Calculated properties

Sc3AsSe2 in C2/m, no. 12 by PET-OMAD-S (machine-learned potential) → mean atomic volume 19.7 Å³/atom
V2Mo in I4/mmm by r²SCAN → mean atomic volume 13.9 Å³/atom
CsPdC2N2Br in I4/mmm, no. 139 by SevenNet-0 (machine-learned potential) → mean atomic volume 26.0 Å³/atom
La4InGa2 in R-3m, no. 166 by PET-OMat-S (machine-learned potential) → mean atomic volume 30.4 Å³/atom
La4Hf3 in I4/mmm, no. 139 by PET-OMAD-S (machine-learned potential) → mean atomic volume 28.0 Å³/atom
Hf5ZrSi3 in Amm2 by GGA-PBEsol → mean atomic volume 18.6 Å³/atom
Ti3Ir2PdZnIn2 in Amm2, no. 38 by GGA-PBEsol → mean atomic volume 16.1 Å³/atom
Ca2MgSbBi in Cmc21, no. 36 by HSE → mean atomic volume 30.6 Å³/atom
YAgZrS4 in Imma, no. 74 by GGA-PBEsol → mean atomic volume 22.7 Å³/atom
Ta3W in R-3m, no. 166 by GGA-PBEsol → mean atomic volume 17.1 Å³/atom
TaNi2Zn in P4/mmm, no. 123 by PET-OMat-S (machine-learned potential) → mean atomic volume 13.2 Å³/atom
Ti2TaMo2 in R-3m, no. 166 by r²SCAN+SOC → mean atomic volume 16.4 Å³/atom
Ti5C4O in Immm, no. 71 by MACE-MPA-0 (machine-learned potential) → mean atomic volume 10.1 Å³/atom
Ti4TaN4 in I4/m by r²SCAN → mean atomic volume 10.6 Å³/atom
Ti2Co3NiSi2Ge2 in C2, no. 5 by r²SCAN+rVV10 → mean atomic volume 13.0 Å³/atom
Sc3Cu2Al in P4/mmm by PET-OMat-S (machine-learned potential) → mean atomic volume 18.0 Å³/atom